Computed values

Calculations on the (20-1) facet of Cu2H2KO10S2 in C2/m (O-terminated, with SO and H beneath) with r2SCAN meta-GGA yield a filled surface states above valence top of 0.23 eV and a tensile surface stress averaged over directions of -0.1 N/m. Calculations on the (10-14) facet of CoF6Sn in R-3 (terminated by a half-occupied layer of F, with a half-occupied layer of F and CoSnF2 beneath) with r2SCAN+U yield a filled surface states above valence top of 0.14 eV and a tensile surface stress averaged over directions of 0.5 N/m. With r2SCAN meta-GGA, we obtain for the (10-11) facet of InLaO3 in P6_3/mmc (terminated by a half-occupied layer of La, with 2 O beneath) a filled surface states above valence top of 0.25 eV and a tensile surface stress averaged over directions of 0.1 N/m. Calculations on the (110) facet of O7Ti2Y2 in C2/m (O-terminated, with O and Y beneath) with r2SCAN meta-GGA yield a filled surface states above valence top of 0.32 eV and a tensile surface stress averaged over directions of 1.6 N/m.